First-principles data

## InSe, sheet, +1.2% uniaxial strain in its plane, at right angles to a shortest lattice vector
PBE0@PBE results
theoretical VBM–CBM gap: 2.68 eV

## rhombohedral PbHgSeTe in R3m
DFT (PBEsol) results
theoretical VBM–CBM gap: 0.15 eV

## monoclinic W4S3Se5 in Pm, +3.6% shear strain between [010] and [001]
LDA (VWN) results
theoretical VBM–CBM gap: 0.75 eV

## Ba3ZrTi2O9 in P4/mmm
PBE+rVV10L results
theoretical VBM–CBM gap: 1.77 eV

## trigonal Hf2ZrSe3Te3 in P3m1, +1% biaxial strain in the (0001) plane
r2SCAN+rVV10 results
theoretical VBM–CBM gap: 0.00 eV

## ferroelectric orthorhombic hafnium(IV) oxide, +2% uniaxial strain along [100]
WC results
theoretical VBM–CBM gap: 4.42 eV
observed: HfO2 (phase not stated): band gap 5.6 eV (approximate, gate dielectric)

## tetragonal PbCuTe2 in P4/mmm
DFT (PBE) results
theoretical VBM–CBM gap: 0.00 eV

## orthorhombic MnVC2 in Amm2
PW91 results
theoretical VBM–CBM gap: 0.00 eV